First-principles data

compound; case; method; remark; Hf 4f7/2 core ionization energy (relative to the vacuum level of the surface with no adsorbate, calibrated using one experimental peak) [eV]
hydroxylated m-HfO2(-111) termination (per nm²: 2.3 terminal OH, 2.3 μ-OH, 2.3 H2O); "surface Hf atom (bonded to 6 O, and to N of the adsorbate; 1.9 Å below the adsorbate-free surface's top heavy atom) beside the adsorbed product of the step O-H* + Sn(NMe2)4 → O-Sn(NMe2)3* + HNMe2, adsorbed at a surface density of 0.76 × 10¹⁴ per cm²"; HSE06 ΔSCF on r2SCAN+rVV10 geometries; "its lab check passed, but had no case like this; its calibration, in a metal, may not carry over; the product may have lower forms; less sure for a transition metal in a compound"; 20.95